Calculations on the dissociation of adsorbed CH$_{3}$CH$_{2}$I to adsorbed CH$_{2}$CH$_{2}$I and H on Ir(111) with 3.1 preadsorbed acetylacetonate ligands per nm² (1.61 nm² cell, acac: acetylacetonate) with r²SCAN+rVV10//rev-vdW-DF2 (remark: not checked against measurements; the layer rearranges into a higher form than its reference, and a lower one may exist; an adsorbed state may be short-lived; the layer rearranges into a lower form than its reference; the layer has a lower arrangement that the search missed; the search may have missed a lower arrangement of the layer) yield a Δ$_{r}$E for separately adsorbed species of -0.31 eV.
Calculations on the reaction HI* → H* + I* on Al/Cu-terminated θ-CuAl2(101) with RPBE//rev-vdW-DF2 (remark: not checked against measurements) yield a Δ$_{r}$E for separately adsorbed species of -1.61 eV.
Calculations on the surface reaction HCHO_ads → HCO_ads + H_ads on Ru(0001) with 9.8 × 10¹⁴ cm⁻² of preadsorbed CO (cell cross-section 1.02 nm^2) with optB88-vdW//rev-vdW-DF2 (remark: not checked against measurements) yield a Δ$_{r}$E for separately adsorbed species of -0.26 eV.
With RPBE//rev-vdW-DF2, we obtain for HCOOH(ads) → COOH(ads) + H(ads) on Mo(321) at a PhEt precoverage of 1.2 nm⁻² (1.67 nm² cell, PhEt: ethylbenzene) (remark: not checked against measurements) a Δ$_{r}$E for separately adsorbed species of -0.62 eV.
With RPBE//rev-vdW-DF2, we obtain for CH$_{2}$NN* dissociation into CH$_{2}$* and N$_{2}$* on Pt(111) (remark: not checked against measurements) a Δ$_{r}$E for separately adsorbed species of -0.95 eV.
Calculations on the reaction O-H* + O-AlMe2* → (O)2AlMe* + CH4 (later ligand exchange; following O-H* + AlMe3 → O-AlMe2* + CH4; the grafted Al is bonded to one O and one OH of the surface) on a-Ta$_{2}$O$_{5}$ surface, OH coverage 4.7 nm⁻² (periodic surface cell, 1.27 nm²) with r²SCAN+rVV10 (remark: not checked against measurements; one patch of a glass that a learned potential made) yield an energy of reaction to the separated products of -0.05 eV, a reaction energy to the separated products at the best site found of -0.85 eV, a ΔE$_{rxn}$ (adsorbed products, before desorption) of -0.30 eV and a desorption energy E$_{des}$ (gaseous product) of 0.26 eV.
With rev-vdW-DF2, we obtain for adsorbed MoO(OH)Cl$_{2}$ + adsorbed H → adsorbed MoOCl$_{2}$ + adsorbed H$_{2}$O on Si-terminated Mo$_{5}$Si$_{3}$(110) (remark: this method puts whole depositions too far uphill; a bond is so stretched that an adsorbate may be little more than its pieces) a Δ$_{r}$E for separately adsorbed species of 0.95 eV.
With r²SCAN+rVV10//rev-vdW-DF2, we obtain for the reaction Ni(CH2CHCH2)* + O* → Ni(CH2CHCH)* + OH* on Ni(111) (remark: this method puts whole depositions too far uphill) a Δ$_{r}$E for separately adsorbed species of -0.14 eV.